1. K2Ag2PdTe3(001) [P4/nmm]: DFT (r2SCAN) adsorption energy of O by r2SCAN 1.66 eV
2. Mg2SnS4 [Cmmm]: r2SCAN+rVV10 formation energy -1.2 eV per atom